Calculated properties

Calculations on AgOs2O2Br6 in Cm with r2SCAN+rVV10 yield a real part of the dielectric function at 633 nm of 3.9 and an imaginary dielectric function ε_2(633 nm) of 3.1.